First-principles data

At the the study of a defect (r2SCAN+rVV10, against HSE06's band edges) level, an interstitial Ag atom (Agᵢ) in tetragonal PbSnTe₂ (P4/mmm, no. 123) shows a mid-gap defect formation energy in the most favourable chemical-potential limit of 1.03 eV and a ΔE_f of the interstitial (E_F at mid-gap, μ of the pure element) of 1.03 eV.
According to the study of a defect (r2SCAN+rVV10, against HSE06's band edges), an interstitial Cu atom (Cuᵢ) in rhombohedral MgHgSeS (R3m, no. 160) has a mid-gap defect formation energy in the most favourable chemical-potential limit of 0.53 eV and a ΔE_f of the interstitial (E_F at mid-gap, μ of the pure element) of 0.53 eV.
At the the study of a defect (r2SCAN, against HSE06's band edges) level, an interstitial C atom (Cᵢ) in cubic Sm₃Cu₃Sb₄ (I-43d, no. 220) shows a mid-gap defect formation energy in the most favourable chemical-potential limit of 3.78 eV and a ΔE_f of the interstitial (E_F at mid-gap, μ of the pure element) of 3.78 eV.
According to the study of a defect (r2SCAN, against HSE06's band edges, with one trapped carrier's self-interaction removed), interstitial F in CdBe2Se3 (Fdd2) has a mid-gap defect formation energy in the most favourable chemical-potential limit of 1.44 eV and a ΔE_f of the interstitial (E_F at mid-gap, μ of the pure element) of -2.88 eV.
According to the study of a defect (r2SCAN+rVV10, against HSE06's band edges), a vanadium atom occupying an As lattice site in monoclinic BiAsTe₃ (P2₁/m, no. 11) has a mid-gap defect formation energy in the most favourable chemical-potential limit of 0.31 eV and a ΔH_f of the defect at E_F = E_VBM + E_g/2 on its energetically preferred site, in its most favorable growth limit of 0.31 eV.
At the the study of a defect (r2SCAN, against HSE06's band edges) level, an interstitial Ga atom (Gaᵢ) in orthorhombic Sc₂Mo₃O₁₂ shows a mid-gap defect formation energy in the most favourable chemical-potential limit of 0.69 eV and a ΔE_f of the interstitial (E_F at mid-gap, μ of the pure element) of -0.99 eV.
According to the study of a defect (r2SCAN, against HSE06's band edges), a Sc atom occupying a Ti lattice site (ScTi) in orthorhombic Ti₃SnO₈ (Immm, no. 71) has a mid-gap defect formation energy in the most favourable chemical-potential limit of 0.33 eV and a ΔH_f of the defect at E_F = E_VBM + E_g/2 on its energetically preferred site, in its most favorable growth limit of 0.33 eV.
According to the study of a defect (r2SCAN+rVV10, against HSE06's band edges, with one trapped carrier's self-interaction removed), an interstitial N atom (Nᵢ) in tetragonal ZnIn₂SnAs₄ (I-42m, no. 121) has a mid-gap defect formation energy in the most favourable chemical-potential limit of 3.81 eV and a ΔE_f of the interstitial (E_F at mid-gap, μ of the pure element) of 2.78 eV.